First-principles data

Sn2ZnPdSr in P4/nmm, #129, (100) facet, d_slab = 9.1 Å by HSE06 (remark: doubtful: it includes the strain energy of another functional's geometry) -> specific surface energy 0.81 J m-2
GaIn3Se4 in P3m1, #156, lead substitutional on gallium, substituted fraction x = 1/4 by r2SCAN+D3(BJ) -> substitutional energy 1.22 eV
cubic double perovskite strontium aluminum tantalate, bismuth substitutional on strontium, substituted fraction x = 1/8 by r2SCAN+rVV10 -> net μ_spin per cell 1 Bohr magnetons, max. atomic spin moment m_s 0.317 Bohr magnetons
ZrY2N3 in I4/mmm, #139, lanthanum substitutional on yttrium, substituted fraction x = 1/10 by BEEF-vdW -> DOS within ~0.4 eV of E_F 0.203 states/eV per atom